Calculations on KAgBr2 (Pmmn) (2 + 2 superlattice) with PBEsol yield an avg. distance from Ag to its 6 NNs of 2.922 angstrom.